Comparing methods with experiment: density

### D019 La3Al
| source | value | notes |
|---|---|---|
| r²SCAN+rVV10 | 6.07 g/cm³ | calculated |
| PBE | 5.954 g/cm³ | calculated |
| r2SCAN | 5.95 g/cm³ | calculated |
| lab | 5.971 g/cm³ | hexagonal, X-ray density |

### fluorite-type SrCl2 (Fm-3m)
| source | value | notes |
|---|---|---|
| HSE06+D3 | 3.108 g/cm³ | calculated |
| r2SCAN | 3.08 g/cm³ | calculated |
| PBEsol | 3.185 g/cm³ | calculated |
| r²SCAN+rVV10 | 3.14 g/cm³ | calculated |
| PBE | 3.013 g/cm³ | calculated |
| r²SCAN+D3 | 3.13 g/cm³ | calculated |
| r²SCAN0 | 3.1 g/cm³ | calculated |
| rev-vdW-DF2 | 3.12 g/cm³ | calculated |
| lab | 3.052 g/cm³ | cubic, 298 K |
| lab | 3.1 g/cm³ | - |
| lab | 3.05 g/cm³ | cubic |

### PbFCl-type EuOCl
| source | value | notes |
|---|---|---|
| r2SCAN | 6.33 g/cm³ | calculated |
| r²SCANh | 6.37 g/cm³ | calculated |
| PBE | 6.18 g/cm³ | calculated |
| r²SCAN+rVV10 | 6.44 g/cm³ | calculated |
| lab | 6.42 g/cm³ | - |

### Mn11Ge8 (Pnma)
| source | value | notes |
|---|---|---|
| r2SCAN | 7.35 g/cm³ | calculated |
| lab | 7.39 g/cm³ | orthorhombic, X-ray |

### perovskite CrPuO3
| source | value | notes |
|---|---|---|
| r2SCAN | 10.02 g/cm³ | calculated |
| r²SCAN+U | 9.97 g/cm³ | calculated |
| lab | 9.727 g/cm³ | perovskite, from unit-cell volume |

### La2C3 (I-43d)
| source | value | notes |
|---|---|---|
| r2SCAN | 6.04 g/cm³ | calculated |
| r²SCAN+rVV10 | 6.12 g/cm³ | calculated |
| PBE | 6.072 g/cm³ | calculated |
| lab | 6.078 g/cm³ | X-ray |
| lab | 6.08 g/cm³ | - |
| lab | 6.07 g/cm³ | Pu2C3 type, X-ray |
| lab | 6.079 g/cm³ | X-ray density |

### beta-ErH2 (Fm-3m)
| source | value | notes |
|---|---|---|
| r2SCAN | 8.47 g/cm³ | calculated |
| PBEsol | 8.245 g/cm³ | calculated |
| PBE | 8.36 g/cm³ | calculated |
| lab | 8.36 g/cm³ | fluorite |

### δ-Y2S3
| source | value | notes |
|---|---|---|
| r2SCAN | 3.8 g/cm³ | calculated |
| r²SCAN+rVV10 | 3.85 g/cm³ | calculated |
| lab | 3.87 g/cm³ | δ |
| lab | 3.91 g/cm³ | monoclinic |
| lab | 3.86 g/cm³ | monoclinic |